Computed values

At the SOGGA level, Sn2SbAsSTe4 (space group C2/m, No. 12) (remark: doubtful: it includes the strain energy of another functional's geometry) shows a ΔH_mix relative to Sn2Sb2STe4 (P-3m1) and Sn2As2STe4 (P-3m1) of 5.826 meV per atom.